Computed values

| crystal | space group | case | method | mean distance to the nearest neighbour [Å] | distance between the film's outermost nuclei [Å] | shortest distance between two atoms [Å] |
|---|---|---|---|---|---|---|
| monoclinic SrGa2Al2 (0 1 0) surface | #12 | 6.6 Å thick layer | DFT-PBEsol | 2.770 | 4.758 | 2.603 |